DFT results

| formula | case | method | remark | transition level above valence band of amorphous InGaZnO4 (+2/0) [eV] |
|---|---|---|---|---|
| an O vacancy near the interface of amorphous SiO2 on amorphous InGaZnO4 (model 2) | 0.5 Å into the amorphous InGaZnO4 from interface 2 | TASK | one site in one model; the glass itself may hold the carrier; the defect moves or rebonds away from this site; a lower structure may be missing; the same calculation in HSE06 missed its lab check | 1.98 |